Calculated properties

With r2SCAN+rVV10, we obtain for dimethylbis(methylcyclopentadienyl)hafnium adsorbed on β-phase Si3N4(0001) covered by 6.0 OH and 6.0 NH per nm² (1.50 nm² periodic slab model) (remark: the slab has a lower form) a shortest distance from the molecule's C to the surface's H of 2.23 Å and a net Bader charge of the adsorbed molecule of 0.05 e.
Calculations on tricarbonyl(trimethylenemethane)ruthenium adsorbed on a full inhibitor layer of bis(dimethylamino)dimethylsilane (bound by SiMe2(NMe2)2 + H* → SiC4H12N* + C2H7N; 1.4 per nm²) on Cu2O(100) with 5.6 bridging OH per nm² (a model of copper's native oxide) (1.43 nm² cell) with r2SCAN+rVV10 yield a shortest distance from the molecule's C to the surface's H of 2.19 Å, a height of the precursor's Ru above the undisturbed layer's top heavy atom of 1.1 Å and a net Bader charge of the adsorbed molecule of -0.01 e.
Calculations on (cyclopentadienyl)tris(dimethylamido)hafnium adsorbed on a full inhibitor layer of pyrrole (bound by pyrrole + OH* → C4H4N* + H2O; 3.3 per nm²), less one molecule per cell, on a-HfO2 with a surface OH coverage of 6.7 per nm² (1.19 nm² periodic slab model) with r2SCAN+rVV10 (remark: one patch of a glass that a learned potential made) yield a shortest distance from the molecule's C to the surface's H of 2.08 Å, a height of the precursor's Hf above the undisturbed layer's top heavy atom of 0.1 Å and a net Bader charge of the adsorbed molecule of 0.00 e.
With r2SCAN+rVV10, we obtain for bis(ethylcyclopentadienyl)ruthenium adsorbed on a full inhibitor layer of acetylacetone (enol) (bound by Hacac + OH* → C5H7O2* + H2O; 2.0 per nm²), less one molecule per cell, on a-TiO2 with a surface OH coverage of 4.1 per nm² (1.46 nm² periodic slab model) (remark: one patch of a glass that a learned potential made) a shortest distance from the molecule's C to the surface's H of 2.37 Å, a height of the precursor's Ru above the undisturbed layer's top heavy atom of -0.1 Å and a net Bader charge of the adsorbed molecule of 0.03 e.
With r2SCAN+rVV10, we obtain for C6H6 adsorbed on methyl-terminated amorphous SiO2 with residual OH (2.8 Si-CH3 and 1.4 OH per nm²), a model of SiOCH (1.45 nm² periodic slab model) (remark: one patch of a glass that a learned potential made; the slab may have a lower form) a shortest distance from the molecule's C to the surface's H of 2.63 Å and a net Bader charge of the adsorbed molecule of 0.03 e.
With r2SCAN+rVV10, we obtain for Mo(CO)6 adsorbed on 2×1-reconstructed Si(100) with both atoms of each dimer terminated by one H apiece (1.18 nm² periodic slab model) a shortest distance from the molecule's C to the surface's H of 2.84 Å.
With r2SCAN+rVV10, we obtain for 3-hexyne adsorbed on amorphous MoO3 surface bearing 4.1 OH groups per square nanometer, a model of the native oxide on Mo metal (1.46 nm² periodic slab model) (remark: one patch of a glass that a learned potential made) a shortest distance from the molecule's C to the surface's H of 2.02 Å and a net Bader charge of the adsorbed molecule of 0.10 e.
With r2SCAN+rVV10, we obtain for (1,3-cyclohexadiene)(p-cymene)ruthenium adsorbed on W native oxide, modeled as a-WO3 with 4.1 OH/nm² (1.46 nm² periodic slab model) (remark: an electron probably moves on adsorption; one patch of a glass that a learned potential made; the adsorbed molecule is an ion) a shortest distance from the molecule's C to the surface's H of 2.24 Å and a net Bader charge of the adsorbed molecule of 0.43 e.